Computed values

compound  space group  case  method  remark  result
Ru2IrCuAl2  P4/mmm  Au incorporated on the Ru sublattice, 1 in 8  DFT-r2SCAN  -  a-axis lattice constant 2.976 Å; c-axis lattice parameter 8.993 Å; avg. dopant–NN distance (8 neighbors) 2.628 Å; ΔV/V (per-atom volumes) 1.096 %
ScFe12  I4/mmm  -  DFT-PBEsol  -  a-axis lattice constant 8.086 Å; c-axis lattice parameter 4.600 Å
monoclinic InNbO4  -  Sb incorporated on the In sublattice, 1 in 4  DFT-r2SCAN  -  a-axis lattice constant 4.928 Å; b 5.773 Å; c-axis lattice parameter 5.198 Å; avg. dopant–NN distance (6 neighbors) 2.240 Å; ΔV/V (per-atom volumes) 1.852 %
montroydite (HgO)  Pnma  Se substituting for Hg, 1 in 16  r2SCAN+rVV10  -  a-axis lattice constant 6.728 Å; b 5.367 Å; c-axis lattice parameter 3.550 Å; avg. dopant–NN distance (2 neighbors) 1.883 Å; ΔV/V (per-atom volumes) -0.052 %
Sc2Co3Pt  P63/mmc  -  DFT-PBEsol  -  a-axis lattice constant 4.819 Å; c-axis lattice parameter 8.349 Å
alpha-Mg2C3  -  Re incorporated on the Mg sublattice, 6.25% Re  DFT-r2SCAN  -  a-axis lattice constant 5.254 Å; b 6.440 Å; c-axis lattice parameter 3.677 Å; avg. dopant–NN distance (5 neighbors) 2.098 Å; ΔV/V (per-atom volumes) -0.679 %
Rh4NiZn  -  thin film exposing the (100) face, about 13 Å thick (on the ordered crystal's own axes)  DFT-PBEsol  -  a-axis lattice constant 4.565 Å; b 7.866 Å; nearest-neighbor distance averaged over all atoms 2.589 Å; separation of the outermost nuclei along the surface normal 11.17 Å
NiAu5In4  P-1  Ag incorporated on the In sublattice (next to 4 Au and 2 Ni), 1 in 12  DFT-r2SCAN  -  a-axis lattice constant 4.008 Å; b 5.421 Å; c-axis lattice parameter 9.679 Å; avg. dopant–NN distance (6 neighbors) 2.805 Å; ΔV/V (per-atom volumes) -0.054 %
LaMo2Si2C  P4/mmm  N incorporated on the C sublattice, 12.5% N  DFT-r2SCAN  -  a-axis lattice constant 4.231 Å; c-axis lattice parameter 5.477 Å; avg. dopant–NN distance (4 neighbors) 2.123 Å; ΔV/V (per-atom volumes) -0.265 %
ZnAlNO  Pmc2_1  Cl incorporated on the O sublattice, 1 in 8  DFT-r2SCAN  -  a-axis lattice constant 3.169 Å; b 5.615 Å; c-axis lattice parameter 5.210 Å; avg. dopant–NN distance (2 neighbors) 2.316 Å; ΔV/V (per-atom volumes) 5.090 %
AuInTe2  Pccm  -  HSE06+D3  -  a-axis lattice constant 5.161 Å; b 7.250 Å; c-axis lattice parameter 7.172 Å; ρ 7.016 g/cm³; nearest-neighbor distance averaged over all atoms 2.640 Å; average spacing between neighboring layers 5.161 Å
MgIrCu2  P4/mmm  -  DFT-r2SCAN  -  a-axis lattice constant 3.776 Å; c-axis lattice parameter 3.730 Å
G-phase MnAl12  -  Ti incorporated on the Al sublattice, 1 in 24  DFT-r2SCAN  -  a-axis lattice constant 7.426 Å; avg. dopant–NN distance (11 neighbors) 2.764 Å; ΔV/V (per-atom volumes) 0.268 %
CrAuF6  R-3  -  DFT-r2SCAN  -  a-axis lattice constant 4.983 Å; c-axis lattice parameter 13.96 Å
Cd2HgS2Se  Imm2  As incorporated on the Se sublattice, 1 in 5  DFT-r2SCAN  -  a-axis lattice constant 4.169 Å; b 4.237 Å; c-axis lattice parameter 18.11 Å; avg. dopant–NN distance (4 neighbors) 2.586 Å; ΔV/V (per-atom volumes) -0.211 %
MoAl5  R-3c  Fe incorporated on the Al sublattice (next to 9 Al and 3 Mo), 3.33% Fe  DFT-PBEsol  -  a-axis lattice constant 4.904 Å; c-axis lattice parameter 26.02 Å; avg. dopant–NN distance (12 neighbors) 2.732 Å; ΔV/V (per-atom volumes) -0.863 %
Ta2CrFe  Fm-3m  -  DFT-r2SCAN  -  a-axis lattice constant 6.108 Å
ScTaN2  P6_3/mmc  vanadium incorporated on the Sc sublattice, 1 in 8  DFT-PBEsol  -  a-axis lattice constant 3.036 Å; c-axis lattice parameter 10.50 Å; avg. dopant–NN distance (6 neighbors) 2.151 Å; ΔV/V (per-atom volumes) -0.960 %
AgBiW2O8  C2/m  -  DFT-r2SCAN  -  a-axis lattice constant 10.18 Å; b 11.06 Å; c-axis lattice parameter 7.270 Å
MnCo3Ga4  P4/mmm  Fe incorporated on the Co sublattice (8-fold site), 1 in 12  DFT-r2SCAN  doubtful  a-axis lattice constant 2.875 Å; c-axis lattice parameter 11.84 Å; avg. dopant–NN distance (8 neighbors) 2.480 Å; ΔV/V (per-atom volumes) 0.352 %
In5Al2N3As4  R3m  -  DFT-r2SCAN  -  a-axis lattice constant 3.880 Å; c-axis lattice parameter 67.39 Å
2H delafossite CuAlO2  -  Cd incorporated on the Cu sublattice, 1 in 8  DFT-r2SCAN  -  a-axis lattice constant 2.850 Å; c-axis lattice parameter 11.53 Å; avg. dopant–NN distance (2 neighbors) 2.122 Å; ΔV/V (per-atom volumes) 2.407 %
K4Na2PBi  Amm2  -  DFT-PBEsol  -  a-axis lattice constant 10.64 Å; b 5.454 Å; c-axis lattice parameter 9.436 Å; ρ 2.683 g/cm³; nearest-neighbor distance averaged over all atoms 3.255 Å; average distance between Bi and its 3 nearest neighbours 3.147 Å
Ga2Al2As3Sb  Cmm2  Ge incorporated on the As sublattice (site 1 of 2), 1 in 12  DFT-r2SCAN  -  a-axis lattice constant 8.200 Å; b 8.207 Å; c-axis lattice parameter 5.796 Å; avg. dopant–NN distance (4 neighbors) 2.454 Å; ΔV/V (per-atom volumes) 0.144 %